Calculated properties

[r²SCAN+rVV10] α-cristobalite SiO2(101) with a single-silanol density of 4.9 nm⁻², reaction O-SnBr3* + NH3 → O-SnBr2(NH2)* + HBr (co-reactant's ligand exchange; following O-H* + SnBr4 → O-SnBr3* + HBr; the grafted Sn is bonded to one O of the surface), calculated in a cell of 1.63 square nanometers: Sn-N distance at the transition state (a bond that the reaction forms) = 2.05 Å, H-O distance at the transition state (a bond that the reaction forms) = 1.04 Å, H-Br distance at the transition state (a bond that the reaction forms) = 1.61 Å, N-H distance at the transition state (a bond that the reaction breaks) = 1.57 Å, O-H distance at the transition state (a bond that the reaction breaks) = 1.33 Å, Sn-Br distance at the transition state (a bond that the reaction breaks) = 4.29 Å